Simulation summary

We ran GGA-PBEsol on a kink in the B step (close-packed, with a triangular microfacet) on the (111) surface of Ni (space group Fm-3m) (unreconstructed, from the vicinal (9 11 5) surface with kinks 6.1 Å apart and terraces 7.1 Å wide) (remark: the same calculation in r2SCAN+rVV10 missed its lab check) and found that its kink formation energy Ek is 228 meV, its estimated mean separation of thermally excited kinks (25 °C, independent-kink approximation) is 880 nm, its estimated mean separation of thermally excited kinks (200 °C, independent-kink approximation) is 33 nm and its estimated mean separation of thermally excited kinks (400 °C, independent-kink approximation) is 6.5 nm.